DFT results

compound & symmetry & case & method & remark & result \\
\hline
orthorhombic SnTiSe$_4$ & Imma & - & SevenNet-0 (machine-learned potential) & without LO-TO splitting & highest Γ-point phonon frequency 241 cm-1 \\
cubic Sn$_3$SiC$_4$ & P-43m & - & PET-OMat-S (machine-learned potential) & - & ν (Hill average) 0.214; Vickers hardness predicted by an empirical model 15.15 GPa; polycrystalline longitudinal sound velocity 6.729 km s⁻¹; v$_t$ (polycrystal) 4.056 km s⁻¹; Debye characteristic temperature from elastic data 545.0 K \\
Y2LaScSi4O14 & C2 & - & GGA-PBEsol & - & electron effective mass m* 2.27 m0 \\
TlF-I & - & 2D sheet, 4L & LDA & - & electron affinity (EA) 3.05 eV \\